With DFT-PBEsol, we obtain for orthorhombic Ba2ScAs2 in Ibam (wavelength: 633, thickness: 10) an average C_abs/V of a small sphere in water (λ = 400–700 nm) of 8.8 μm² per μm³, an average C_abs/V of a small sphere in water (λ = 700–1350 nm) of 7.1 μm² per μm³ and an avg. imaginary dielectric constant from band-to-band transitions (800–2500 nm) of 6.7.

With DFT (r2SCAN), we obtain for rhombohedral Bi10Se3 in R-3m an average C_abs/V of a small sphere in water (λ = 400–700 nm) of 8.0 μm² per μm³.

Calculations on tetragonal Fe5Ir4 in I4/mmm with DFT (r2SCAN) yield an average C_abs/V of a small sphere in water (λ = 400–700 nm) of 8.8 μm² per μm³.

With DFT-PBEsol, we obtain for tetragonal Ti2NbBi in P4_2/mmc (wavelength: 633, thickness: 10) an average C_abs/V of a small sphere in water (λ = 400–700 nm) of 12.9 μm² per μm³, an average C_abs/V of a small sphere in water (λ = 700–1350 nm) of 4.62 μm² per μm³ and an avg. imaginary dielectric constant from band-to-band transitions (800–2500 nm) of 38.3.

Calculations on Pt5HgP in P4/mmm (wavelength: 633, thickness: 10) with DFT-PBEsol yield an average C_abs/V of a small sphere in water (λ = 400–700 nm) of 15.1 μm² per μm³, an average C_abs/V of a small sphere in water (λ = 700–1350 nm) of 4.2 μm² per μm³ and an avg. imaginary dielectric constant from band-to-band transitions (800–2500 nm) of 48.4.

Calculations on HfMnGe in Pnma with DFT (r2SCAN) yield an average C_abs/V of a small sphere in water (λ = 400–700 nm) of 13.2 μm² per μm³.

With DFT (r2SCAN), we obtain for orthorhombic ScNi4P3 in Pnma (wavelength: 633, thickness: 10) an average C_abs/V of a small sphere in water (λ = 400–700 nm) of 16.9 μm² per μm³, an average C_abs/V of a small sphere in water (λ = 700–1350 nm) of 5.6 μm² per μm³ and an avg. imaginary dielectric constant from band-to-band transitions (800–2500 nm) of 37.2.

With DFT-PBEsol, we obtain for hexagonal AlTi2V2N3 in P6_3/mmc (wavelength: 633, thickness: 10) an average C_abs/V of a small sphere in water (λ = 400–700 nm) of 12.3 μm² per μm³, an average C_abs/V of a small sphere in water (λ = 700–1350 nm) of 3.51 μm² per μm³ and an avg. imaginary dielectric constant from band-to-band transitions (800–2500 nm) of 34.1.